{"formula": "Pm-3m ScPt3(100) on Pnma GeS(100)", "xc": "r2SCAN+rVV10 with HSE06 band edges", "remark": "this method failed a lab check: a barrier's change between two metals on one substrate", "electron barrier [eV]": 0.87, "hole barrier [eV]": 0.82}
{"formula": "Co2FeSi (100) on a FeS2 (100) substrate", "xc": "r2SCAN+rVV10 with HSE06 band edges", "remark": "this method failed a lab check: a barrier's change between two metals on one substrate", "electron barrier [eV]": 0.39, "hole barrier [eV]": 1.85}
{"formula": "Nb3B2 (100) on a BaNiF6 (11-20) substrate", "xc": "r2SCAN+rVV10 with HSE06 band edges", "remark": "this method failed a lab check: a barrier's change between two metals on one substrate", "electron barrier [eV]": 0.48, "hole barrier [eV]": 3.50}
{"formula": "c-BN (110) contacted by AuCu3", "xc": "r2SCAN with HSE06 band edges", "remark": "this method failed its lab check", "electron barrier [eV]": 2.56, "hole barrier [eV]": 3.22}
{"formula": "6H-SiC (000-1) contacted by HfW2", "xc": "r2SCAN with HSE06 band edges", "remark": "this method failed its lab check", "electron barrier [eV]": 1.28, "hole barrier [eV]": 1.63}
{"formula": "MnAl (001) on an InP (100) substrate", "xc": "r2SCAN+rVV10 with HSE06 band edges", "remark": "this method failed a lab check: a barrier's change between two metals on one substrate", "electron barrier [eV]": 0.35, "hole barrier [eV]": 1.03}
{"formula": "Hf (0001) on a Sr2B2O5 (001) substrate", "xc": "r2SCAN+rVV10 with HSE06 band edges", "remark": "this method failed a lab check: a barrier's change between two metals on one substrate", "electron barrier [eV]": 1.44, "hole barrier [eV]": 4.72}
{"formula": "film of Tl (0001) on wurtzite-type GaN (10−10)", "xc": "r2SCAN+rVV10 with HSE06 band edges", "electron barrier [eV]": 1.22}